First-principles data

| compound | symmetry | system | functional | remark | result |
|---|---|---|---|---|---|
| Cr2AlC | R3m | (11-20) surface, 5.6 Å film | HISS | doubtful | vacuum work function 4.30 eV |
| AgCu3Hg2Se4Si2Te4 | C2, No. 5 | - | GGA-PBEsol | - | volume per atom 25.5 A^3/atom |
| Al2C2Cr3W(11-20) slab | P3m1, No. 156 | 4.3 Å thick | GGA-PBEsol | - | surface energy σ 2.88 J/m2 |
| Pd2Ta(100) slab | Immm, No. 71 | 4.3 Å thick | mBEEF | - | density of electronic states g(E) within roughly 0.2 eV on either side of the Fermi level 0.941 states/eV per atom |
| CsGaSe2 | C2/c, No. 15 | - | LDA | - | calculated maximum gap around the Fermi energy 2.153 eV; calculated energy of the lowest unoccupied state relative to the highest occupied state 2.153 eV |
| Cu7Ni5 | P3m1, No. 156 | - | EAM (force field) | - | K_0 136 GPa |
| NbV3O10 | Pm | - | r2SCAN+D3(BJ) | - | m_e* 2.73 m_e |
| Au8GeIn2 | Immm, No. 71 | - | r²SCAN | - | heat of formation -0.05 eV/atom |
| Co5Pd(10-10) slab | P-3m1, No. 164 | 6.6 Å thick | SevenNet-l3i5 (machine-learned potential) | - | surface energy σ 2.22 J/m2 |
| Cd3Zn3S4Se2 | C2 | - | PET-OMAD-S (machine-learned potential) | - | polycrystalline shear modulus in the Voigt-Reuss-Hill approximation 22.81 GPa; Young's modulus E in the Hill approximation 61.12 GPa; isotropic Poisson ratio (VRH) 0.340; longitudinal wave velocity of the polycrystalline aggregate 4.352 km/s; transverse acoustic velocity v_T in polycrystalline form 2.145 km/s; Debye temperature from elastic constants 252.6 K |
| La2O6PbTi | R3, No. 146 | Bi at the Pb position (BiPb), on 1 of 4 sublattice sites | r2SCAN0 | doubtful | calculated maximum gap around the Fermi energy 2.780 eV |
| HgTl(110) slab | Pm-3m, No. 221 | 13.3 Å thick | r²SCAN | - | density of electronic states g(E) within roughly 0.2 eV on either side of the Fermi level 0.457 states/eV per atom |
| wurtzite GaAs | P63mc | Sb substituting for As, 1 in 24 | HSE | doubtful: it includes the strain energy of another functional's geometry | energy of substitution 0.64 eV |
| CrN4V2W | P-6m2, No. 187 | neutral N vacancy (Vac_N) (next to 3 Cr and 3 V), 32-atom supercell, elemental reference states | HSE | doubtful: it includes the strain energy of another functional's geometry | E_f 1.13 eV |
| Al6FeGa2 | - | (10-10) slab, ≈12-Å-thick layer, indices in the ordered crystal's lattice basis | PBEsol+DMFT | - | largest screened d-shell local moment in the paramagnetic phase 0.465 Bohr magnetons; maximum equal-time d-shell moment 1.660 Bohr magnetons; quasiparticle mass renormalization 1.477 |
| Au6Hf2Ru | C2/m, No. 12 | - | BLYP | - | calculated E_g 0.00 eV |
| Ir3RhP8 | P1 | - | SevenNet-l3i5 (machine-learned potential) | - | heat of formation -0.73 eV/atom |
| Ba3Ni2O6 | I4/mmm, No. 139 | - | r²SCAN | - | heat of formation -2.05 eV/atom |
| ScZrIn | I4mm | (100) surface, 8.2 Å film | r²SCAN | - | average nearest-neighbor distance ⟨d_NN⟩ 3.052 Å; extent of the slab's atomic coordinates along the surface normal 6.773 Å; closest atom–atom distance 3.013 Å |
| BaCu2InS4 | I-42m, No. 121 | - | BEEF-vdW | - | density of electronic states g(E) within roughly 0.4 eV on either side of the Fermi level 0.347 states/eV per atom |
| Nb5Se4 | I4/m | Li substituting for Nb (7-fold site), 1 in 15 | r²SCAN | - | energy of substitution -0.95 eV |
| Hf6PtTe2 | P31m, No. 157 | neutral Te vacancy (VTe), calculated in a cell of 27 atoms | r²SCAN | - | density of electronic states g(E) within roughly 0.4 eV on either side of the Fermi level 0.671 states/eV per atom |
| BiInNi2O6 | R3, No. 146 | Sn at the Bi position (SnBi), on 1 of 4 sublattice sites | r²SCAN | - | a-axis length 5.304 Å; c 13.61 Å; average distance from the dopant site to its 6 nearest neighbors 2.105 Å; volume change per atom 2.338 % |
| Br2CdCl2Rb2 | I4/mmm, No. 139 | neutral Br vacancy (VBr), calculated in a cell of 35 atoms | r2SCAN+rVV10 | doubtful | net spin magnetic moment per cell 0.500 Bohr magnetons; largest local magnetic moment (spin contribution) 0.108 Bohr magnetons |